DFT results

β-Si₃N₄(0001) surface terminated with 6.0 OH nm⁻² and 6.0 NH nm⁻², reaction MoO2Br2 → MoO2Br2(HO)* (in which the surface's Si-O bond parts, with what it took from the surface in brackets), 1.50 nm² surface unit cell by optB88-vdW//r²SCAN+rVV10 (remark: r2SCAN+rVV10 missed its lab check on barriers; the slab has a lower form) → activation barrier (from the adsorbed state) 1.54 eV, transition-state energy (relative to the separated reactants) 0.71 eV
HCO_ads → CO_ads + H_ads on aluminum-terminated theta-phase CuAl₂(001) by RPBE//rev-vdW-DF2 (remark: not checked against measurements) → reaction energy (each species adsorbed separately) 1.35 eV
two-atom system of uncharged Cl and Sn in free space, zero of energy at infinitely separated atoms, lowest electronic state obtained by scalar-relativistic LDA (remark: not checked against measurements) → interaction energy (0.25 Å apart) 8903.2 eV, interaction energy (0.3 Å apart) 5943.2 eV, interaction energy (0.35 Å apart) 4056.6 eV, interaction energy (0.4 Å apart) 2841.9 eV, interaction energy (0.45 Å apart) 2057.2 eV, interaction energy (0.5 Å apart) 1531.4 eV
isolated Cu adatom on the bare TiC(100) surface, unreacted with the surface by RPBE (remark: the same calculation in r2SCAN+rVV10 missed its lab check) → binding energy against the free atom (positive if bound) 1.80 eV
gaseous Ca(dmap)2, dmap: 1-dimethylamino-2-propoxo by PBE0-D3(BJ) → Ca-O distance (centre to ligand) 2.128 Å, Ca-N distance (centre to ligand) 2.514 Å, intrinsic atomic orbital charge on the central Ca 1.81 e, Bader charge on the central Ca 1.60 e
diamond cubic Si in Fd-3m, Mg on Si's site, charge +1, spin 3/2, about Td symmetry, nucleus: Si with 4 Si at 2.35 to 2.36 Å, 5.93 Å from the atom with the most spin, mean of 12 alike by DD-PBE0 on HSE06 geometries (remark: the isotropic part lacks core polarization) → isotropic ²⁹Si hyperfine coupling a -3.73 MHz, axial ²⁹Si hyperfine coupling b (A∥ = a + 2b) -1.63 MHz
amorphous In-Ga-Zn oxide (In:Ga:Zn = 2:1:1), O atom (of a hydroxyl; neighbours Zn at 2.06 Å (which has 5 O), Ga at 2.08 Å (5 O), In at 2.12 Å (6 O); H at 0.997 Å; 1.0 Å from the defect) at interstitial H (charge +1; as a hydroxyl; nearest metals Zn at 2.5 Å, Ga at 2.5 Å, In at 2.6 Å, Ga at 2.7 Å and In at 2.8 Å) by LAK ΔSCF on r²SCAN geometries (remark: a learned potential made the glass; without the cell's charged background, about 0.2 eV higher per unit of positive charge) → core-level O 1s binding-energy shift (relative to its element's mean in the defect-free film) 1.72 eV
[VF₆]3- (solvent: water), triplet state, octahedral geometry by ωB97M-V/SMD//B3LYP-D4 with no outer waters → Wiberg bond order from V to F 0.40
Te(OH)₂ + O channel of gas-phase TeO(OH)₂ dissociation by r²SCAN-D4//ωB97X-D3(BJ) (remark: not checked against measurements) → bond dissociation energy at 0 K 4.33 eV
bare Ru(0001), reaction AlMe3 → AlMe2* + Me* (AlMe3 = trimethylaluminium) at a full inhibitor layer of butanethiol (bound by BuSH → C4H9S* + ½ H2; 5.7 per nm²), less one molecule per cell,, 1.57 nm² cell, gas at 10 Pa by transition-state theory on r²SCAN+rVV10 (remark: not checked against measurements; from a constrained structure, not a true saddle; the top may be a constrained point on the way into the layer; with estimated vibrations) → log10 of the prefactor of the reaction from the adsorbed state in s⁻¹ (250 °C) 12.1, log10 of the rate constant of the reaction from the adsorbed state in s⁻¹ (250 °C) 10.8
gas-phase reaction HfCl4(PH3) → HfCl4 + PH3 by PBE0-D3(BJ) (remark: not checked against measurements) → bond dissociation enthalpy at 298 K 45.0 kJ/mol, reaction entropy at 298 K and 1 bar 133 J/(mol K)
attack of HCl(aq) that breaks the Si–N bond of SiF₃-N(SiH₃)₂ (a cluster representing silicon nitride), explicit solvation by 3 extra waters, 1 molar etchant in preassociated form, associative channel, distinct from the lowest channel identified by LC-ωPBE-D3(BJ)/SMD//B3LYP-D4 (remark: this method missed its lab check; ωB97M-V's Si-N barriers are far below those from measured etch rates) → Gibbs energy barrier at 25 °C (largest rise from the reactants or any minimum reached first) 48.9 kJ/mol